r2SCAN run on GaSiO3 (P43212) finished: density = 3.54 g/cm³, E_hull (compound itself excluded from the hull) = 157 meV per atom, cohesive energy = 5.57 eV per atom
r2SCAN+U run on ZnV3O8 (#45) finished: density = 3.89 g/cm³, E_hull (compound itself excluded from the hull) = -1 meV per atom
r2SCAN+rVV10 run on Nd4HgTe3 (#65) finished: density = 7.62 g/cm³, E_hull (compound itself excluded from the hull) = 8 meV per atom, DOS at EF = 0.36 per eV per atom
r2SCAN run on Na3InO3 (#14) finished: density = 3.70 g/cm³, E_hull (compound itself excluded from the hull) = 55 meV per atom, cohesive energy = 3.63 eV per atom
r2SCAN run on CaMgF4 (#15) finished: density = 3.18 g/cm³, E_hull (compound itself excluded from the hull) = 36 meV per atom, cohesive energy = 5.22 eV per atom
r2SCAN run on ScPb (#123) finished: density = 8.58 g/cm³, E_hull (compound itself excluded from the hull) = 97 meV per atom, cohesive energy = 3.85 eV per atom, DOS at EF = 0.48 per eV per atom
r2SCAN run on BaZnAsF (#129) finished: density = 5.75 g/cm³, E_hull (compound itself excluded from the hull) = -25 meV per atom, cohesive energy = 3.93 eV per atom
r2SCAN+rVV10 run on marcasite-type iron diphosphide finished: density = 5.22 g/cm³, E_hull (compound itself excluded from the hull) = -43 meV per atom, cohesive energy = 4.47 eV per atom; vs measured: density 5.12 g/cm³ (X-ray)
r2SCAN run on ScHf2C3 (#164) finished: density = 9.63 g/cm³, E_hull (compound itself excluded from the hull) = 73 meV per atom, cohesive energy = 7.45 eV per atom, DOS at EF = 0.32 per eV per atom
r2SCAN+rVV10 run on Y4Ir7Ge6 (Im-3m) finished: density = 12.25 g/cm³, E_hull (compound itself excluded from the hull) = -81 meV per atom, cohesive energy = 6.51 eV per atom, DOS at EF = 0.30 per eV per atom
r2SCAN run on SnV6O12 (#148) finished: density = 5.39 g/cm³, E_hull (compound itself excluded from the hull) = 69 meV per atom, cohesive energy = 5.92 eV per atom, DOS at EF = 0.34 per eV per atom
r2SCAN+rVV10 run on Bi3AlS6 (#36) finished: density = 5.77 g/cm³, E_hull (compound itself excluded from the hull) = 34 meV per atom, cohesive energy = 3.59 eV per atom